Computed values

Ag2MgO2 (R-3m) | r2SCAN | atomic volume 12.9 Å³ per atom